crystal	system	theory	result
aqueous [ReO2F3(HF)]	distorted octahedral, singlet	ωB97M-V/SMD//B3LYP-D4 with no outer waters	intrinsic atomic orbital charge on Re 2.40 e; mean intrinsic atomic orbital charge per F ligand -0.51 e; intrinsic atomic orbital charge on the HF ligand 0.06 e; mean intrinsic atomic orbital charge per oxo ligand -0.46 e; intrinsic atomic orbital charge on the most positive H 0.525 e
[ReO$_{2}$Cl$_{2}$(OH)(H$_{2}$O)](aq)	distorted octahedron, spin multiplicity 1	ωB97M-V/SMD//B3LYP-D4 with no outer waters	intrinsic atomic orbital charge on Re 2.04 e; mean intrinsic atomic orbital charge per Cl ligand -0.48 e; mean intrinsic atomic orbital charge per oxo ligand -0.47 e; intrinsic atomic orbital charge on the hydroxide ligand -0.29 e; intrinsic atomic orbital charge on the water ligand 0.14 e; intrinsic atomic orbital charge on the most positive H 0.443 e